Simulation summary

Within DFT-PBEsol, a (100)-oriented film of RhPtLaGe<sub>2</sub> (about 8 Å thick (on the ordered crystal's own axes), with Ru for the outermost Pt) is found to have a density of states within about 0.2 eV of the Fermi level of 0.522 states/eV per atom.

Within DFT-r2SCAN, a Zn<sub>2</sub>CuY<sub>3</sub>(101) slab [P4/mmm, no. 123] (6.6 Å film) is found to have a density of states within about 0.2 eV of the Fermi level of 1.023 states/eV per atom.

A freestanding sheet of In<sub>2</sub>ScSe<sub>4</sub> [R-3m, no. 166] (1 layer) was studied in BEEF-vdW, where its density of states within about 0.2 eV of the Fermi level equals 0.620 states/eV per atom.

Within TM, an In<sub>2</sub>CuNiPd(11-20) slab [P3m1, no. 156] (8.6 Å film) (remark: doubtful) is found to have a density of states within about 0.2 eV of the Fermi level of 0.579 states/eV per atom.

Within DFT-HSE06, a (110)-oriented film of In<sub>5</sub>Ag (about 9 Å thick) (remark: doubtful) is found to have a density of states within about 0.2 eV of the Fermi level of 0.376 states/eV per atom.

A (0001) film of Co2Si3 (about 9 Å thick, with Ge for the outermost Si) was studied in DFT-PBEsol, where its density of states within about 0.2 eV of the Fermi level equals 0.716 states/eV per atom.

an Al<sub>5</sub>Co<sub>4</sub>V(101) slab [P4/mmm, no. 123] (11.0 Å film) was studied in DFT-r2SCAN (remark: doubtful), where its density of states within about 0.2 eV of the Fermi level equals 0.370 states/eV per atom, its spin polarisation near the Fermi level equals 15.14 % and its largest spin moment on one atom equals 1.736 μB.

Within DFT (LDA), a freestanding sheet of ordered Ge<sub>0.4</sub>Si<sub>0.6</sub>C [Imm2, no. 44] (2 layers) is found to have a density of states within about 0.2 eV of the Fermi level of 0.141 states/eV per atom.

Within DFT-PBEsol, a Pt<sub>8</sub>Ir(001) slab [I4/mmm, no. 139] (5.8 Å film) is found to have a density of states within about 0.2 eV of the Fermi level of 1.674 states/eV per atom.

a GaLa<sub>5</sub>Se<sub>4</sub>(100) slab [I4/m, no. 87] (4.8 Å film) was studied in DFT-HSE06, where its density of states within about 0.2 eV of the Fermi level equals 0.549 states/eV per atom.

Mg3Tb [Fm-3m] was studied in OFR2 (remark: doubtful), where its density of states within about 0.2 eV of the Fermi level equals 2.006 states/eV per atom, its mean Fermi velocity equals 1.327 10⁵ m/s and its spin polarisation near the Fermi level equals -79.58 %.

CuBa<sub>2</sub>O<sub>3</sub> [Immm, no. 71] was studied in r2SCAN+rVV10, where its density of states within about 0.2 eV of the Fermi level equals 0.113 states/eV per atom.

Within r2SCAN+SOC, an In<sub>4</sub>Ag<sub>2</sub>PdLa(10-10) slab [R-3m, no. 166] (5.4 Å film) is found to have a density of states within about 0.2 eV of the Fermi level of 0.515 states/eV per atom.

an Al<sub>2</sub>La<sub>3</sub>Mg(10-10) slab [P-3m1, no. 164] (9.3 Å film) was studied in DFT-r2SCAN, where its density of states within about 0.2 eV of the Fermi level equals 0.786 states/eV per atom.

an InLa<sub>5</sub>Se<sub>4</sub>(110) slab [I4/m, no. 87] (13.7 Å film) was studied in DFT-r2SCAN, where its density of states within about 0.2 eV of the Fermi level equals 0.448 states/eV per atom.

a NiLaSiN(100) slab [P4/nmm, no. 129] (3.8 Å film) was studied in DFT-PBEsol, where its density of states within about 0.2 eV of the Fermi level equals 0.338 states/eV per atom.

Within DFT-PBEsol, a Ga<sub>2</sub>MoTi<sub>3</sub>(010) slab [Cmmm, no. 65] (12.9 Å film) is found to have a density of states within about 0.2 eV of the Fermi level of 0.818 states/eV per atom.

The (010) surface of Ti2TaMo6 [C2/m] (13.2 Å film) was studied in optB88-vdW, where its density of states within about 0.2 eV of the Fermi level equals 0.947 states/eV per atom.

Within DFT-PBEsol, the (11-20) surface of TiTa6Nb2 [P-3m1] (4.6 Å film) is found to have a density of states within about 0.2 eV of the Fermi level of 1.527 states/eV per atom.

a PtTa<sub>5</sub>(110) slab [C2/m, no. 12] (9.5 Å film) was studied in DFT-PBEsol, where its density of states within about 0.2 eV of the Fermi level equals 0.785 states/eV per atom.

Within DFT-r2SCAN, BiRhSr [P2<sub>1</sub>/m, no. 11] is found to have a density of states within about 0.2 eV of the Fermi level of 0.438 states/eV per atom.

Within DFT-r2SCAN, a V<sub>3</sub>B<sub>2</sub>(101) slab [P4/mbm, no. 127] (7.9 Å film) is found to have a density of states within about 0.2 eV of the Fermi level of 0.561 states/eV per atom.

Within vdW-DF-C09, a CoFeMnTi(110) slab [F-43m, no. 216] (4.0 Å film) (remark: doubtful) is found to have a density of states within about 0.2 eV of the Fermi level of 1.298 states/eV per atom, a spin polarisation near the Fermi level of -50.59 % and a largest spin moment on one atom of 3.295 μB.

Within DFT (LDA), a (100)-oriented film of Al<sub>8</sub>Cu (about 8 Å thick ({110} on the underlying cubic axes), with Ga for the outermost Al) (remark: doubtful) is found to have a density of states within about 0.2 eV of the Fermi level of 0.356 states/eV per atom.

A (100) slab of IST (In<sub>3</sub>SbTe<sub>2</sub>) [Immm, no. 71] (8.6 Å film) was studied in r2SCAN+SOC, where its density of states within about 0.2 eV of the Fermi level equals 0.259 states/eV per atom.

an In<sub>5</sub>NiPd<sub>4</sub>(110) slab [P4/mmm, no. 123] (9.0 Å film) was studied in r2SCAN+rVV10, where its density of states within about 0.2 eV of the Fermi level equals 0.383 states/eV per atom.

an AlPtLa<sub>2</sub>(11-20) slab [R3m, no. 160] (9.1 Å film) was studied in DFT-HSE06, where its density of states within about 0.2 eV of the Fermi level equals 0.707 states/eV per atom.

a PtRuP(110) slab [F-43m, no. 216] (15.7 Å film) was studied in DFT-HSE06 (remark: doubtful), where its density of states within about 0.2 eV of the Fermi level equals 0.342 states/eV per atom.

Within DFT-PBEsol, the (100) surface of WMo10 [C2/m] (9.5 Å film) is found to have a density of states within about 0.2 eV of the Fermi level of 0.827 states/eV per atom.

Within DFT-r2SCAN, AlGaZn<sub>2</sub>Ca [I-4m2, no. 119] is found to have a density of states within about 0.2 eV of the Fermi level of 0.323 states/eV per atom.

Within DFT-r2SCAN, a Zn<sub>4</sub>Cu<sub>2</sub>Y<sub>3</sub>(001) slab [C2/m, no. 12] (22.7 Å film) is found to have a density of states within about 0.2 eV of the Fermi level of 0.755 states/eV per atom.

a Mn<sub>2</sub>V<sub>6</sub>Ti(100) slab [C2/m, no. 12] (4.4 Å film) was studied in r2SCAN+rVV10 (remark: doubtful), where its density of states within about 0.2 eV of the Fermi level equals 0.882 states/eV per atom, its spin polarisation near the Fermi level equals 1.15 % and its largest spin moment on one atom equals 3.983 μB.